Calculated properties

| Compound | Space group | Case | Method | Remark | Result |
|---|---|---|---|---|---|
| Na3TaSe2Po2 | Fmm2 | - | DFT (PBEsol) | - | lowest ω$_{opt}$(Γ) (< 0 if imaginary) 43.94 1/cm |
| CsKPdC$_2$ | P3m1, no. 156 | - | r2SCAN meta-GGA | - | effective mass of electrons 0.53 m_e |
| In$_3$Al$_2$N$_5$ | I$\bar{4}$m2, no. 119 | - | HSE06 hybrid DFT | without LO-TO splitting | maximum zone-center phonon frequency (no LO-TO splitting) 720 1/cm |
| ZrZn$_2$Ga | Fm$\bar{3}$m, no. 225 | - | DFT (PBEsol) | - | lowest ω$_{opt}$(Γ) (< 0 if imaginary) 123.9 1/cm |
| CaCuO2 | P4/mmm | -1% uniaxial strain along [100] | rev-vdW-DF2 | - | lowest ω$_{opt}$(Γ) (< 0 if imaginary) 106.3 1/cm |
| RbAuO$_2$ | Cmcm, no. 63 | - | DFT (PBEsol) | - | ΔH$_f$ -0.8 eV atom⁻¹ |
| Zr$_2$Pd$_4$HgAu | Cmmm, no. 65 | - | DFT (PBEsol) | - | longitudinal sound velocity v$_l$ (polycrystalline) 4.666 km/s; isotropic aggregate V$_S$ 2.378 km/s; Debye temperature from elastic constants 310.7 K |
| BaAu$_3$In | I4mm, no. 107 | - | DFT-LDA | - | ΔH$_f$ -0.5 eV atom⁻¹ |